Computed values

Task: estimate the HSE06//r²SCAN+rVV10 result for the removal of one surface atom as SiBr4(g) on initially bare Si0.5Ge0.5(100)-p(2×2) with buckled dimers after adsorption of 8.2 Br per nm² (1.23 nm² cell) (remark: not checked against measurements; a rebuilt layer, which a real surface needn't reach; an upper bound; one random arrangement of the alloy).
Answer: removal energy at the easiest site found, with any ligands taken from the surface 2.03 eV

Q: What does optB88-vdW//rev-vdW-DF2 give for the reaction CoCp(CO)2* + H* → Co(CO)2* + CpH* on Si-terminated CoSi2(111) precovered with 8.1 H per nm² (1.49 nm² cell) (remark: the same calculation in rev-vdW-DF2 missed its lab check on clean surfaces' barriers; the layer has a lower arrangement that the search missed; the saddle has no imaginary mode on a rigid slab; a lower path, on which other bonds change too, may exist; the barrier may be too low, as DFT didn't follow the whole path; a lower path may have been missed; DFT didn't follow the whole path)?
A: The ETS − EIS, with the reactants adsorbed separately as the initial state is 2.14 eV.

Q: What does r2SCAN give for an O atom (bonded to 3 Ga; 2.62 Å from the defect) at an O vacancy holding two H (charge 0; as two H on metals; the missing O was bonded to 2 Ga and 1 Zn; nearest metals Ga at 1.8 Å, Zn at 2.0 Å, Zn at 3.0 Å, Zn at 3.1 Å and Ga at 3.2 Å) in amorphous Ga-Zn mixed oxide with a molar Ga-to-Zn ratio of 1:1 (remark: such values missed their lab check; a learned potential made the glass; includes a lasting rearrangement of the glass)?
A: The ¹⁷O QCC (C_Q) is 4.80 MHz and the electric field gradient asymmetry parameter is 0.02.

Task: estimate the r2SCAN result for brittle cleavage along a (100) sheet of V solutes occupying Mo lattice sites in Mo (Im-3m) (2.52 V per nm² or 1 per 4 primitive cells of the plane, neutral cell, cut between atomic planes 1.58 Å apart) (remark: r2SCAN probably overstates the clean faces' magnetism).
Answer: largest magnetic moment on any atom after complete rigid separation 2.01 μ_B

Q: What does r2SCAN give for an O atom (bonded to 1 In, 1 Ga and 1 Zn; 3.53 Å from the defect) at an O vacancy with one H 3.7 Å away (charge -1; as H on metal; the missing O was bonded to 1 In, 1 Ga and 1 Zn; the metals nearest to the vacant site are In at 2.2 Å, In at 2.6 Å, Ga at 3.3 Å, Zn at 3.6 Å and Ga at 3.8 Å) in amorphous multicomponent oxide with In, Ga and Zn cations in a mole ratio of 2:1:1 (remark: such values missed their lab check; a learned potential made the glass; it may ionize in a larger cell; metals trap two of the electrons, and in HSE06 such forms are almost never as stable as charge +1; includes a lasting rearrangement of the glass)?
A: The ¹⁷O QCC (C_Q) is 4.28 MHz and the electric field gradient asymmetry parameter is 0.57.

Task: estimate the optB88-vdW//rev-vdW-DF2 result for the reaction Mo(N(CH3)2)2* + H* → Mo(N(CH3)2)* + HN(CH3)2* on Mo/Si-terminated tetragonal MoSi2(110) (remark: the same calculation in rev-vdW-DF2 missed its lab check; the saddle is only one stage's, and another may be higher; DFT didn't follow the whole path).
Answer: ETS − EIS, with the reactants adsorbed separately as the initial state 1.30 eV

Q: What does harmonic transition-state theory on RPBE//rev-vdW-DF2 give for the reaction Rh(acac)(cod)* → Rh(acac)* + cod* on Rh(111) precovered with 15.9 Zn per nm² (1.57 nm² cell, acac: acetylacetonate, cod: 1,5-cyclooctadiene) (remark: only an estimate, as no saddle converged; may be too fast, as any rise to the separated fragments isn't counted)?
A: The reactive sticking coefficient at 300 °C (log10) is -27.4.

Task: estimate the r²SCAN ΔSCF on r²SCAN+rVV10 geometries result for a V atom (in Cl2HOV; bonded to O and 2 Cl, and to 2 O of the surface) of the adsorbed product of the step O-VCl3* + H2O + H2O → O-VCl2(OH)* + HCl + H2O (earlier: VCl4 binds at O-H and loses Cl as HCl) on (101)-oriented α-cristobalite SiO2 with a single-silanol surface concentration of 4.9 × 10¹⁴ cm⁻² (coverage 0.61 per nm²) (remark: its lab check passed, but had no case like this; its calibration, in a metal, may not carry over; the product may have lower forms; less sure, as electrons probably drifted into a level that the hole pulls down; about the mean of a spin-split line; less sure for a transition metal in a compound).
Answer: binding energy Eb of the vanadium 2p3/2 level with respect to the vacuum level of the surface without adsorbates (calibrated to one measured line) 522.77 eV

Task: estimate the RPBE//rev-vdW-DF2 result for the reaction Cu(acac)2(g) + SiH(CH3)3(g) → Cu(s) + Si(CH3)3(OC(CH3)(CHC(CH3)(O)))(g) + Hacac(g) (Hacac: acetylacetone (enol), acac: acetylacetonate) (remark: this method missed its lab check, putting depositions too far uphill).
Answer: reaction energy (electronic) -1.21 eV, Gibbs reaction energy at 200 °C, all gases at 1 bar each -1.25 eV, Gibbs reaction energy at 300 °C, all gases at 1 bar each -1.27 eV and Gibbs reaction energy at 400 °C, all gases at 1 bar each -1.29 eV

Task: estimate the harmonic transition-state theory on optB88-vdW//rev-vdW-DF2 result for the reaction Co(iPr-dad)2* → Co(CH3CH(CH3)NCHCNCH(CH3)CH3)(iPr-dad)* + H* on Co/Si-terminated CoSi(100) precovered with 2.6 CH3 per nm² (1.56 nm² cell, iPr-dad: 1,4-diisopropyl-1,4-diazabutadiene) (remark: the same calculation in rev-vdW-DF2 missed its lab check on clean surfaces' barriers; any barrier to entering the layer is left out; may be too fast, as any rise to the separated fragments isn't counted).
Answer: log10 of the reactive sticking probability at 300 °C, assuming no blocking by the layer 0.0

Q: What does HSE06 on r²SCAN geometries give for an added tungsten atom in amorphous SiOₓ at x = 1.5 (charge +1, Fermi level at mid-gap, mean over cells' lowest sites) (remark: not checked against measurements; the glass is a bond-switching model)?
A: The formation energy with μ_W set to the energy of an isolated W atom is -2.21 eV.

Q: What does HSE06 on r²SCAN geometries give for an O atom (neighbours Zn at 2.02 Å (which has 4 O), Zn at 2.05 Å (4 O), Zn at 2.07 Å (5 O), In at 2.11 Å (5 O); 2.41 Å from the defect) at an O vacancy with one H 4.0 Å away (charge 0; as H on metal; the missing O was bonded to 2 In and 2 Zn; the metals nearest to the vacant site are Ga at 1.8 Å, In at 2.0 Å, Zn at 2.1 Å, Zn at 2.8 Å and Zn at 3.3 Å) in amorphous multicomponent oxide with In, Ga and Zn cations in a mole ratio of 1:1:2 (remark: not checked against measurements; a learned potential made the glass; this form is never the stable one in HSE06)?
A: The ¹⁷O isotropic hyperfine coupling constant is -24.8 MHz, the oxygen-17 principal hyperfine parameter A of smallest magnitude is -15.6 MHz, the intermediate-magnitude ¹⁷O A-tensor principal component is -15.9 MHz and the principal value of A(¹⁷O) with the largest magnitude is -42.9 MHz.